Simulation summary

According to r2SCAN-D4//ωB97X-D3(BJ), the gas-phase dissociative electron attachment e⁻ + Fe(allyl)2 → Fe(allyl)⁻ + allyl (remark: not checked against measurements) has a thermochemical threshold energy at 0 K of 2.43 eV. At the r2SCAN ΔSCF on r2SCAN+rVV10 geometries level, a Cl atom (bonded to Hf, and to Ir of the surface; one of 3 alike) of intact adsorbed HfCl4 on bare (111)-oriented iridium surface (adsorption density 0.98 nm⁻²) (remark: not checked against measurements) shows a core-level Cl 2p3/2 binding-energy shift (relative to Cl bonded to Hf in gaseous HfCl4, after adding the adsorbate-free surface's work function) of -2.22 eV, an initial-state part of the Cl 2p3/2 shift (relative to Cl bonded to Hf in gaseous HfCl4, after adding the adsorbate-free surface's work function) of 0.49 eV and a final-state (screening) part of the Cl 2p3/2 shift (relative to Cl bonded to Hf in gaseous HfCl4, after adding the adsorbate-free surface's work function) of -2.71 eV. According to r2SCAN-D4//ωB97X-D3(BJ), the gas-phase dissociative ionization e⁻ + Co(tBu-dad) → Co⁺ + tBu-dad + 2 e⁻ (tBu-dad: 1,4-di-tert-butyl-1,4-diazabutadiene) (remark: not checked against measurements; a ground state's spin is unsure) has a thermochemical threshold energy at 0 K of 10.33 eV. According to r2SCAN+rVV10, HfO2:Sc,F (Pbcn, Sc cation fraction 6.25%, F anion fraction 3.12%) (fully relaxed, single Hf30Sc2O62F2 SQS) has a mean Bader charge of Sc of 2.15 e, a mean Bader charge of Hf of 2.74 e, a mean Bader charge of O of -1.37 e and a mean Bader charge of F of -0.82 e. According to PBEsol ΔSCF on r2SCAN+rVV10 geometries, an S atom (bonded to 2 Si and Co of the surface) of reacted COS (split into CO (on Co) and S (on Co and Si)) on CoSi2(111) without adsorbates, its outer trilayer consisting of one Co plane between two Si planes (adsorption density 0.91 nm⁻²) (remark: not checked against measurements; other products may be lower) has a core-level S 2p3/2 binding-energy shift (relative to S bonded to C in gaseous COS, after adding the adsorbate-free surface's work function) of -4.09 eV. At the transition-state theory on r2SCAN+rVV10 level, tetrakis(dimethylamido)hafnium adsorbed on a full inhibitor layer of acetic acid (bound by AcOH + OH* → C2H3O2* + H2O; 4.1 per nm²), less one molecule per cell, on amorphous TiO2 with 4.1 OH/nm² (at a gas pressure of 10 Pa, in a 1.46 nm² simulation cell) (remark: not checked against measurements; one patch of a glass that a learned potential made; with estimated vibrations) shows a log10 of the equilibrium fractional coverage by the intact molecule, ignoring reactions (250 °C) of -9.7. At the scalar-relativistic PBE0 level, an isolated Y⁰–Pd⁰ atom pair (pair energy minus the sum of the isolated-atom energies, lowest state found) (remark: not checked against measurements) shows an interaction energy (0.3 Å apart) of 10656.7 eV, an interaction energy (0.35 Å apart) of 7263.6 eV, an interaction energy (0.4 Å apart) of 5131.8 eV, an interaction energy (0.45 Å apart) of 3604.8 eV, an interaction energy (0.5 Å apart) of 2606.6 eV and an interaction energy (0.6 Å apart) of 1476.4 eV. At the B3LYP-D4/C-PCM level, the first transition state in the aqueous cleavage of the Si-Si bond of SiH(OH)-SiH2 in the ring SiH(OH)(SiH2)3 (a cluster model of amorphous silicon) by F⁻ (3 further explicit waters, etchant at 1 mol/L, associative path; at this point: Si-F forms) shows a Si-Si distance (bond to the leaving group) of 2.352 Å, a magnitude of the imaginary frequency of 108 cm-1, a Si-F distance (forming bond) of 2.134 Å and an angle between the forming bond and the bond to the leaving group of 87 degrees. At the a collision-limit estimate on PBE0-D3(BJ) level, the gas-phase reaction ZnMe(hmds) → ZnMe + hmds (hmds: bis(trimethylsilyl)amido) (remark: not checked against measurements) shows a log10 of an upper bound on the high-pressure rate constant in s⁻¹ (200 °C) of -22.6, a log10 of an upper bound on the high-pressure rate constant in s⁻¹ (300 °C) of -15.2 and a log10 of an upper bound on the high-pressure rate constant in s⁻¹ (400 °C) of -10.1. According to r2SCAN+rVV10//rev-vdW-DF2, the reaction CH2CH2I* → C2H4* + I* on Ni(111) (remark: the same calculation in rev-vdW-DF2 missed its lab check; the saddle is mainly another motion than the bond's breaking) has an activation barrier from the adsorbed reactant of 0.10 eV. According to a collision-limit estimate on CCSD(T)//PBE0-D3(BJ), the gas-phase reaction HfCl3(OH) → HfCl2(OH) + Cl (remark: not checked against measurements) has a log10 of an upper bound on the high-pressure rate constant in s⁻¹ (200 °C) of -38.7, a log10 of an upper bound on the high-pressure rate constant in s⁻¹ (300 °C) of -29.0 and a log10 of an upper bound on the high-pressure rate constant in s⁻¹ (400 °C) of -22.2. According to rev-vdW-DF2, HCN on Si-terminated NbSi2(10-12) (remark: this method missed its lab check on binding energies) has a harmonic free energy of adsorption at 10 Pa (200 °C) of -0.87 eV, a harmonic free energy of adsorption at 10 Pa (300 °C) of -0.60 eV and a harmonic free energy of adsorption at 10 Pa (400 °C) of -0.34 eV. At the HSE06 ΔSCF on r2SCAN+rVV10 geometries level, an O atom (in C3H5O2; bonded to C; accepting 2 H bonds from O) of reacted EtCOOH (split into C3H5O2 (on Zr) and H (on O)) on hydroxylated monoclinic ZrO2(-111), with 4.5 bridging OH per nm² (coverage 0.75 per nm²) (remark: not checked against measurements; other products may be lower) shows a core-level O 1s binding-energy shift (relative to O bonded to C in gaseous EtCOOH) of -1.79 eV. At the r2SCAN+rVV10 level, wurtzite Al0.75Sc0.25N with O on 6.25% of the anion sites and compensating vacancies on 2.08% of the cation sites ((0001) film at 0% biaxial strain, one quasi-random Al35Sc12N45O3 cell) shows a density of 3.330 g/cm³, an effective polar phonon frequency (perpendicular to c) of 623 cm-1 and an effective polar phonon frequency (along c) of 516 cm-1. According to RPBE-D3//r2SCAN+rVV10, TiCl4 adsorbed on bare Ge(111), with adatoms and rest atoms (2×2) (0.60 intact molecules per nm²) (remark: the same calculation in r2SCAN+rVV10 missed its lab check; at best metastable, as a reacted form is lower in r2SCAN+rVV10) has an adsorption energy (negative if bound) of -0.71 eV. According to PBEsol ΔSCF on r2SCAN+rVV10 geometries, a C atom (in C11H24N3Zr; bonded to 3 H and N; C-N 1.47 Å; one of 4 alike) of reacted ZrCp(NMe2)3 (turned into C11H24N3Zr (with H from the slab, on O)) on Si(100)-(2×1):H,OH with one of each on every dimer and all OH along the same edge of the row (adsorption density 0.85 nm⁻²) (remark: its lab check passed, but had no case like this; other products may be lower) has a core-level C 1s binding energy (from the vacuum level of the adsorbate-free surface, calibrated to one measured line) of 290.27 eV.